Ta-site Hf (Hf<sub>Ta</sub>) in trigonal Ta<sub>2</sub>C (tantalum hemicarbide) in P-3m1, #164 was studied in r²SCAN, where its atomic magnetic moment of hafnium equals 0 μ_B, its relaxation volume equals 2.8 Å³ and its shortest hafnium-carbon distance equals 2.25 angstrom.